Q: What does DD-PBE0 on HSE06 geometries give for vanadium at the silicon position in alpha-quartz SiO₂ (space group P3₂21) (charge 0, spin 1/2, about C2 symmetry, nucleus: O with 2 Si at 1.61 to 1.62 Å, 3.55 Å from the atom with the most spin, mean of 2 alike)?
A: The a_iso(¹⁷O) is -0.65 MHz, the axial component of the ¹⁷O hyperfine tensor, (A∥ − A_iso)/2 is -0.28 MHz, the ¹⁷O NQCC is -5.56 MHz and the spin density integrated over the atom's Voronoi cell is 0.000 electrons.

Q: What does DD-PBE0 on HSE06 geometries give for a vacancy on the oxygen sublattice adjacent to yttrium at the hafnium position in m-HfO₂ (charge 0, spin 1/2, on the O site with 3 Hf at a mean 2.08 Å, about C1 symmetry, nucleus: O with 3 Hf at 2.04 to 2.18 Å, 3.73 Å from the atom with the most spin)?
A: The a_iso(¹⁷O) is -8.81 MHz, the axial component of the ¹⁷O hyperfine tensor, (A∥ − A_iso)/2 is -1.59 MHz, the ¹⁷O NQCC is 1.17 MHz and the spin density integrated over the atom's Voronoi cell is 0.037 electrons.

Q: What does HSE give for magnesium at the aluminum position in alpha-Al₂O₃ (space group R3̄c) (charge 0, spin 1/2, about C1 symmetry, nucleus: O with 3 Al at 1.84 to 1.91 Å and 1 Mg at 2.10 Å, 2.68 Å from the atom with the most spin)?
A: The a_iso(¹⁷O) is -2.67 MHz, the axial component of the ¹⁷O hyperfine tensor, (A∥ − A_iso)/2 is -4.63 MHz, the ¹⁷O NQCC is 3.31 MHz, the asymmetry parameter η is 0.16, the spin density integrated over the atom's Voronoi cell is 0.024 electrons and the site-projected net spin of s character (PAW sphere) is 0.001 electrons.